Computed values

When the reaction PH3(g) + H* → PH2* + H2(g) (exchange with a surface group; the two bonds swap partners) at a surface Si atom on H-passivated Si(001)-(2×1) with −1.5% biaxial in-plane strain (2.29 nm² surface cell) is calculated with transition-state theory on ωB97M-V//r2SCAN+rVV10 (remark: not checked against measurements), the log rate (base 10, s⁻¹ per free site) with the gas at 1 Torr as the initial state, at 400 °C is -14.5, the log rate (base 10, s⁻¹ per free site) with the gas at 1 Torr as the initial state, at 600 °C is -10.4, the log rate (base 10, s⁻¹ per free site) with the gas at 1 Torr as the initial state, at 800 °C is -7.8, the log rate (base 10, s⁻¹ per free site) with the gas at 1 Torr as the initial state, at 1000 °C is -6.0 and the log k (base 10, s⁻¹) referenced to the adsorbed state, T = 400 °C is -6.7.